At the r2SCAN+rVV10 level, orthorhombic Sr2ScInTe5 [Cmc21, orthorhombic] shows a Sc 3d electron count per atom (filled states) of 1.6, a mean energy of the filled scandium 3d states measured from the valence band edge of -1.92 eV, an In 5s electron count per atom (filled states) of 1.1, a mean energy of the filled indium 5s states measured from the valence band edge of -6.27 eV, an In 5p electron count per atom (filled states) of 1.8 and a Te 5s electron count per atom (filled states) of 1.8.
At the r2SCAN+U+rVV10 level, molysite (FeCl3) shows an iron electric field gradient (V_zz) of 0.055 ×10²¹ V/m², an asymmetry parameter of the electric field gradient at Fe of 0.00, a chlorine electric field gradient (V_zz) of -10.7 ×10²¹ V/m², an asymmetry parameter of the electric field gradient at Cl of 0.34, a Cl quadrupolar coupling magnitude of 21.1 MHz and a highest Cl NQR frequency of 10.8 MHz.
According to r²SCAN, monoclinic Zr5TiRh6 [C2/m, monoclinic] has a bulk modulus of 177 GPa.
According to r2SCAN shifted to the HSE06 gap + spin-orbit coupling, orthorhombic CsHI [Immm, orthorhombic] has a photon energy at which the direct absorption coefficient reaches 1 μm⁻¹ of 4.85 eV, a calculated absorption onset relative to the band gap of 0.04 eV, a photon energy at which the direct absorption coefficient reaches 10 μm⁻¹ of 5.26 eV, an absorption coefficient at 589 nm from direct transitions of 0.00 per μm and a η_max of an ideal 0.5 μm thick solar cell (direct transitions only) of 0.0 %.
According to r²SCAN, monoclinic VPtGe [P21/m, monoclinic] has an ω_p of 3.16 eV, a square root of the mean-square Fermi velocity of 3.78 ×10⁵ m/s, a ρ·λ of 22.3 ×10⁻¹⁶ Ω m², a smallest intraband plasma frequency of 1.90 eV, a highest plasma frequency ω_p in any direction of 3.89 eV and a ρ_0λ along the best axis of 16.5 ×10⁻¹⁶ Ω m².
According to r2SCAN+U, rhombohedral Ag2Mn3Cl8 [R-3m, rhombohedral] has a shortest Mn–Cl distance of 2.55 Å and a shortest Ag–Cl distance of 2.75 Å.
At the r²SCAN level, orthorhombic Ra2Sc2O5 [Pbam, orthorhombic] shows a c-axis hole effective mass of 2.4 mₑ, an effective hole mass parallel to a of 4.3 mₑ and an effective hole mass parallel to b of 17 mₑ.
At the r2SCAN+rVV10 shifted to the HSE06 gap level, zinc-blende MgSe [F-43m] shows a photon energy at which the direct absorption coefficient reaches 10 μm⁻¹ of 4.74 eV, an absorption coefficient at 589 nm from direct transitions of 0.00 per μm and a η_max of an ideal 0.5 μm thick solar cell (direct transitions only) of 0.6 %.
According to r²SCAN, Ti4Mo2Si3C3 [C2/c] has a mean imaginary dielectric constant ε₂ due to interband transitions at wavelengths of 800 to 2500 nm of 34.
At the r²SCAN level, orthorhombic LaMgGa2 [Pnma, orthorhombic] shows an avg. Bader vol. (La) of 25.3 Å3, an avg. Bader vol. (Mg) of 8.1 Å3 and an avg. Bader vol. (Ga) of 30.5 Å3.
According to r2SCAN+rVV10, trigonal NiAu2Sb6 [P-31m, trigonal] has an avg. Bader vol. (Ni) of 15.6 Å3, an avg. Bader vol. (Au) of 23.4 Å3 and an avg. Bader vol. (Sb) of 26.2 Å3.
At the r2SCAN + spin-orbit coupling level, rhombohedral K4La3BiO8 [R-3m, rhombohedral] shows a spin splitting ΔE_VB of 0.00 meV, a valence-band linear Rashba/Dresselhaus spin-splitting coefficient of 0.00 eV Å, a CB spin splitting of 0.00 meV and a spin-splitting strength α in the conduction band of 0.00 eV Å.